r²SCAN gives Ni11Be9 (space group C2/m) a density of 6.78 g/cc, a cohesive energy Ec of 4.66 eV/atom and a DOS(EF) of 0.373 per eV per atom.
r2SCAN+rVV10 predicts that KBaBiCl6 (space group P31c) has a density of 3.94 g/cc, a decomposition energy ΔEd (compound minus competing phases) of 38 meV per atom and a cohesive energy Ec of 3.58 eV/atom.
GGA-PBE predicts that CsTi2Cl7 (space group P2/c) has a density of 2.77 g/cc, a decomposition energy ΔEd (compound minus competing phases) of 22 meV per atom and a cohesive energy Ec of 3.88 eV/atom.
r2SCAN+U predicts that TlFeBr3 (space group Pnma) has a density of 5.80 g/cc and a decomposition energy ΔEd (compound minus competing phases) of -20 meV per atom.
r²SCAN predicts that HfMnPt2 (space group Fm-3m) has a density of 15.43 g/cc, a decomposition energy ΔEd (compound minus competing phases) of 73 meV per atom, a cohesive energy Ec of 6.16 eV/atom and a DOS(EF) of 0.51 per eV per atom.
r2SCAN+rVV10 gives CsRb2As (space group P-3m1) a density of 3.64 g/cc, a decomposition energy ΔEd (compound minus competing phases) of 7 meV per atom and a cohesive energy Ec of 1.81 eV/atom.
r2SCAN+rVV10 gives CaCuP (space group P63/mmc) a density of 4.11 g/cc, a decomposition energy ΔEd (compound minus competing phases) of -125 meV per atom, a cohesive energy Ec of 4.30 eV/atom and a DOS(EF) of 0.04 per eV per atom.
r²SCAN predicts that Li6YScO6 (space group R3) has a density of 3.14 g/cc and a cohesive energy Ec of 5.10 eV/atom.
r²SCAN gives NaFe(SO4)F (space group C2/c) a density of 3.40 g/cc, a decomposition energy ΔEd (compound minus competing phases) of 24 meV per atom and a cohesive energy Ec of 4.50 eV/atom.
r2SCAN+U predicts that NaMnFeO4 (space group Cmc2_1) has a density of 4.73 g/cc and a decomposition energy ΔEd (compound minus competing phases) of 78 meV per atom.
GGA-PBE gives antimony(III) oxide (Sb2O3) (space group R-3m) a density of 4.63 g/cc, a decomposition energy ΔEd (compound minus competing phases) of 15 meV per atom and a cohesive energy Ec of 4.22 eV/atom. In the lab, Sb2O3 (phase not stated) shows a density of 5.5 g/cm³ (specific gravity, commercial pigment or extender grade) and a cohesive energy of 4.0547 eV per atom (0 K).
r²SCAN predicts that ThMn4Sn2 (space group P42/mnm) has a density of 7.98 g/cc, a cohesive energy Ec of 3.86 eV/atom and a DOS(EF) of 0.63 per eV per atom.